Simulation summary

[HSE06 on r2SCAN geometries] gallium zinc oxide (amorphous, 1 Ga per 5 Zn), O atom (bonded to 1 Ga and 3 Zn; 2.86 Å from the defect) at an O vacancy holding two H (charge +2; as one H on metal and a hydroxyl; the missing O was bonded to 1 Ga and 3 Zn; nearest metals Ga at 1.7 Å, Zn at 2.1 Å, Zn at 2.1 Å, Zn at 2.3 Å and Zn at 3.4 Å) (remark: such values missed their lab check; a learned potential made the glass): ¹⁷O quadrupolar coupling constant C_Q = 3.21 MHz
[HSE06 on r2SCAN geometries] indium zinc oxide (amorphous, 1 In per 5 Zn), O atom (bonded to 1 In and 3 Zn; 3.07 Å from the defect) at an O vacancy holding two H (charge +2; as one H on metal and a hydroxyl; the missing O was bonded to 2 In and 2 Zn; nearest metals Zn at 1.9 Å, Zn at 1.9 Å, In at 2.6 Å, In at 2.9 Å and Zn at 3.3 Å) (remark: such values missed their lab check; a learned potential made the glass): ¹⁷O quadrupolar coupling constant C_Q = 2.18 MHz
[LAK on r2SCAN geometries] indium zinc oxide (amorphous, 1 In per 1 Zn), O atom (bonded to 4 In at 2.09 to 2.29 Å), melt-quench model no. 5, without defects (remark: such values missed their lab check; a learned potential made the glass; the sign means little, as η is near 1): ¹⁷O quadrupolar coupling constant C_Q = -2.55 MHz
[LAK on r2SCAN geometries] amorphous In-Ga-Zn-O (In:Ga:Zn = 3:2:1), O atom (bonded to 3 In; to 4 In without the defect; 3.19 Å from the defect) at interstitial H (charge -1; as H on metal; nearest metals In at 1.8 Å, In at 1.9 Å, Zn at 3.0 Å, In at 3.2 Å and Ga at 3.2 Å) (remark: such values missed their lab check; a learned potential made the glass; usually not the lowest form at this charge; includes a lasting rearrangement of the glass): ¹⁷O quadrupolar coupling constant C_Q = 3.82 MHz
[r²SCAN] Ga₂O₃ with an amorphous structure, O atom (bonded to 3 Ga; 3.58 Å from the defect) at interstitial H (charge -1; as H on metal; nearest metals Ga at 1.6 Å, Ga at 2.0 Å, Ga at 3.1 Å, Ga at 3.6 Å and Ga at 3.6 Å) (remark: such values missed their lab check; a learned potential made the glass; usually not the lowest form at this charge): ¹⁷O quadrupolar coupling constant C_Q = 4.97 MHz, electric field gradient asymmetry parameter = 0.71
[LAK on r2SCAN geometries] amorphous In-Ga oxide (In:Ga = 1:2), O atom (bonded to 2 Ga; 2.62 Å from the defect) at an O vacancy holding two H (charge 0; as two H on metals; the missing O was bonded to 3 Ga; nearest metals Ga at 1.9 Å, Ga at 2.3 Å, Ga at 2.4 Å, Ga at 2.9 Å and Ga at 3.0 Å) (remark: such values missed their lab check; a learned potential made the glass): ¹⁷O quadrupolar coupling constant C_Q = -6.93 MHz
[LAK on r2SCAN geometries] amorphous In-Ga-Zn oxide (In:Ga:Zn = 2:1:3), O atom (bonded to 2 In and 2 Zn at 2.00 to 2.18 Å), defect-free, quenched sample 6 (remark: such values missed their lab check; a learned potential made the glass): ¹⁷O quadrupolar coupling constant C_Q = 1.62 MHz
[r2SCAN with semicore states] amorphous In-Ga-Zn-O (In:Ga:Zn = 3:1:1), O atom (bonded to 3 In and 1 Zn at 2.03 to 2.22 Å), melt-quench model no. 8, without defects (remark: such values missed their lab check; a learned potential made the glass): ¹⁷O quadrupolar coupling constant C_Q = 2.30 MHz
[r2SCAN with semicore states] indium gallium oxide (amorphous, 1 In per 5 Ga), O atom (bonded to 1 In and 2 Ga at 1.82 to 2.13 Å), melt-quench model no. 5, without defects (remark: such values missed their lab check; a learned potential made the glass): ¹⁷O quadrupolar coupling constant C_Q = 6.46 MHz
[HSE06 on r2SCAN geometries] amorphous In-Ga-Zn-O (In:Ga:Zn = 2:1:2), O atom (bonded to 1 In, 1 Ga and 2 Zn; 3.11 Å from the defect) at an O vacancy (charge +2; the missing O was bonded to 2 In and 1 Ga; nearest metals Ga at 2.0 Å, In at 2.2 Å, In at 2.5 Å, Ga at 3.3 Å and Zn at 3.6 Å) (remark: such values missed their lab check; a learned potential made the glass; includes a lasting rearrangement of the glass): ¹⁷O quadrupolar coupling constant C_Q = 2.28 MHz
[HSE06 on r2SCAN geometries] In₂O₃ with an amorphous structure, O atom (bonded to 4 In; 3.89 Å from the defect) at interstitial H (charge +1; as a hydroxyl; nearest metals In at 2.6 Å, In at 2.6 Å, In at 2.6 Å, In at 2.7 Å and In at 2.8 Å) (remark: such values missed their lab check; a learned potential made the glass): ¹⁷O quadrupolar coupling constant C_Q = 2.17 MHz
[r²SCAN] amorphous In-Ga-Zn-O (In:Ga:Zn = 1:2:1), O atom (neighbours Ga at 1.78 Å (which has 4 O), Ga at 1.80 Å (4 O); 3.77 Å from the defect) at an O vacancy (charge 0; the missing O was bonded to 1 In and 2 Ga; nearest metals Ga at 1.4 Å, Ga at 1.5 Å, In at 3.3 Å, In at 3.4 Å and Ga at 3.5 Å) (remark: such values missed their lab check; a learned potential made the glass; includes a lasting rearrangement of the glass): ¹⁷O quadrupolar coupling constant C_Q = -7.43 MHz, electric field gradient asymmetry parameter = 0.24
[HSE06 on r2SCAN geometries] amorphous In-Ga-Zn-O (In:Ga:Zn = 10:1:1), O atom (bonded to 2 In, 1 Ga and 1 Zn; 3.55 Å from the defect) at interstitial H (charge -1; as a hydroxyl; nearest metals In at 2.5 Å, In at 2.6 Å, In at 2.7 Å, In at 2.7 Å and In at 3.0 Å) (remark: such values missed their lab check; a learned potential made the glass; it may ionize in a larger cell; metals trap two of the electrons, and in HSE06 such forms are almost never as stable as charge +1; includes a lasting rearrangement of the glass): ¹⁷O quadrupolar coupling constant C_Q = 2.33 MHz
[HSE06 on r2SCAN geometries] amorphous In-Ga-Zn-O (In:Ga:Zn = 1:3:6), O atom (bonded to 2 Ga and 1 Zn; 3.90 Å from the defect) at interstitial H (charge -1; as H on metal; nearest metals In at 1.8 Å, Zn at 1.9 Å, Zn at 2.5 Å, Zn at 3.0 Å and Zn at 3.0 Å) (remark: such values missed their lab check; a learned potential made the glass; usually not the lowest form at this charge): ¹⁷O quadrupolar coupling constant C_Q = 4.80 MHz
[LAK on r2SCAN geometries] amorphous Ga-Zn oxide (Ga:Zn = 5:1), O atom (bonded to 3 Ga; 3.31 Å from the defect) at an O vacancy (charge +2; the missing O was bonded to 3 Ga; nearest metals Ga at 1.8 Å, Ga at 2.0 Å, Ga at 2.4 Å, Ga at 3.2 Å and Ga at 3.2 Å) (remark: such values missed their lab check; a learned potential made the glass): ¹⁷O quadrupolar coupling constant C_Q = 4.85 MHz
[LAK on r2SCAN geometries] amorphous Ga-Zn oxide (Ga:Zn = 1:1), O atom (bonded to 3 Ga at 1.83 to 1.89 Å), defect-free, quenched sample 7 (remark: such values missed their lab check; a learned potential made the glass): ¹⁷O quadrupolar coupling constant C_Q = 4.61 MHz